detailed balance with unit sticking on RPBE//rev-vdW-DF2 gives CH2CHCCH(ads) on Ru(10-11) (remark: the same calculation in rev-vdW-DF2 missed its lab check on binding energies) a log₁₀ of the desorption rate coefficient in s⁻¹ at 200 °C of -10.8, a log₁₀ of the desorption rate coefficient in s⁻¹ at 300 °C of -5.6 and a log₁₀ of the desorption rate coefficient in s⁻¹ at 400 °C of -2.0.
detailed balance with unit sticking on RPBE//rev-vdW-DF2 gives CH3CH2I adsorbed on Mo(110) (remark: the same calculation in rev-vdW-DF2 missed its lab check on binding energies) a log₁₀ of the desorption rate coefficient in s⁻¹ at 200 °C of 10.7, a log₁₀ of the desorption rate coefficient in s⁻¹ at 300 °C of 11.6 and a log₁₀ of the desorption rate coefficient in s⁻¹ at 400 °C of 12.2.
detailed balance with unit sticking on optB88-vdW//rev-vdW-DF2 predicts that Si2H6 adsorbed on Si-terminated hexagonal MoSi2(10-11) (remark: the same calculation in rev-vdW-DF2 missed its lab check on binding energies) has a log₁₀ of the desorption rate coefficient in s⁻¹ at 200 °C of 10.4, a log₁₀ of the desorption rate coefficient in s⁻¹ at 300 °C of 11.1 and a log₁₀ of the desorption rate coefficient in s⁻¹ at 400 °C of 11.5.